Crystal	Symmetry	Theory	Remark	Highest optical phonon frequency at Γ [cm-1]
monoclinic Pt6Ni2Al	C2/m	PET-OMat-S (machine-learned potential)	without LO-TO splitting	321